DFT results

monoclinic MnFeOTe (P2₁/m); r2SCAN meta-GGA; Fermi-level DOS including spin-orbit effects: 0.27 per eV per atom
tetragonal Ir-Pd-Pt compound IrPd₂Pt (P4mm); r2SCAN meta-GGA; mean Ir spin magnetic moment including the spin polarization it induces: 0.90 Bohr magnetons
Mn4Co3Pt (Pmmm); r2SCAN meta-GGA; resistivity × MFP, worst axis: 10.5 ×10⁻¹⁶ Ω m²; charge-current spin polarization P_j: 86 %
monoclinic Mn-Fe-Al compound MnFe₃Al (P2₁/c); r2SCAN meta-GGA; 46 component of the elastic stiffness tensor in Voigt notation: -35.6 GPa
triclinic Na₂PdIBr₆ (P1); HSE06 hybrid DFT; calculated smallest direct band-gap energy E_g,dir: 1.46 eV
Ba3Ga2Si2 (Immm); r2SCAN meta-GGA; V_zz at the Ga nucleus: 2.78 ×10²¹ V/m²; Ga quadrupolar asymmetry parameter η_Q: 0.70; absolute value of the nuclear quadrupole coupling constant of gallium: 11.5 MHz; highest zero-field quadrupole resonance frequency of the Ga nuclei: 6.19 MHz; V_zz at the Si nucleus: 1.88 ×10²¹ V/m²; Si quadrupolar asymmetry parameter η_Q: 0.75
trigonal strontium cobalt ruthenium oxide (Sr₃CoRu₂O₉) (P3̄m1); r2SCAN+U; E_f: -2.17 eV/atom
tetragonal rhodium zinc gallium germanide (Rh₄Zn₂GaGe) (P4/mmm); r2SCAN meta-GGA; absorption cross section per particle volume (C_abs/V) for a small sphere immersed in water, 400 to 700 nm: 15 μm²/μm³; absorption cross section per particle volume (C_abs/V) for a small sphere immersed in water, 700 to 1350 nm: 6.0 μm²/μm³
tetragonal Mn-Fe-Al compound MnFeAl (P4/nmm); r2SCAN meta-GGA; bandwidth of hyperbolic dispersion: 0.00 eV; interband ε_2 averaged over 800–2500 nm: 42
monoclinic SrCoTeO₅ (C2/c); r2SCAN+U shifted to the HSE06 gap; refractive index n (λ → ∞): 1.89; ion-clamped dielectric constant: 3.57; real refractive index (589 nm): 1.94; optical birefringence (λ → ∞): 0.053; birefringence at a wavelength of 589 nm: 0.060; Abbe number: 25
tetragonal Ta-Nb-V compound Ta₂NbV (P4/mmm); r2SCAN meta-GGA; bandwidth of hyperbolic dispersion: 0.00 eV; interband ε_2 averaged over 800–2500 nm: 54
monoclinic potassium calcium plutonium bromide (KCaPu₂Br₈) (P2/m); r2SCAN+U; magnetic moment: 0.92 μB per atom